DFT results

At the PBEsol level, V_Ca^0 in BiAgCa (Cmc2_1) (24-atom simulation cell, with respect to the elemental phases) (remark: doubtful) shows a defect formation enthalpy ΔHf of 2.47 eV.